CdZnBe4Se6 (P1, No. 1); MACE-MPA-0 (machine-learned potential); arithmetic mean of the Voigt and Reuss shear moduli: 33.38 GPa; VRH Young's modulus: 85.85 GPa; highest zone-center phonon frequency of the computed cell: 498.7 cm-1; formation energy referenced to the Cc phases of Be2ZnSe3 and Be2CdSe3: 5.142 meV per atom; isotropic Poisson ratio (VRH): 0.286; polycrystalline longitudinal sound velocity: 4.866 km/s
Al3TaTi2 (Cmmm, No. 65); r²SCAN+SOC; formation energy from the elements: -0.40 eV atom⁻¹
Zn2Mg3Se2Te3 (R3m, No. 160), +3% biaxial (10-10) strain at constant perpendicular cell length; DFT-r2SCAN; lowest zone-center optical phonon frequency (negative if imaginary): 30.89 cm-1
Ga4PAsSb2 (R3m, No. 160); optB88-vdW; density of states within about 0.2 eV of the Fermi energy: 0.038 states/eV per atom
RhRuBaP2 (I-4m2, No. 119); DFT-PBEsol; V/N: 19.3 Å3/atom
Zn3Ga3Si2TaO14 (P321); DFT-r2SCAN; volumetric mass density: 5.670 g/cm³; average nearest-neighbor distance ⟨dNN⟩: 1.780 angstrom; unit cell dimension a: 7.821 angstrom; c lattice constant: 4.789 angstrom; average of the 4 shortest interatomic distances from the Zn site: 2.071 angstrom
AlFe6Ge (P4/mmm, No. 123); DFT-r2SCAN; magnetization M: 1.85 μB/atom
AgCu8 (I4/mmm, No. 139); PET-OMat-S (machine-learned potential); elastic stiffness c44: 65.93 GPa; isotropic Poisson ratio (VRH): 0.358; polycrystalline longitudinal sound velocity: 4.548 km/s; speed of sound (shear waves, polycrystal): 2.136 km/s; Debye temperature from elastic constants: 308.6 K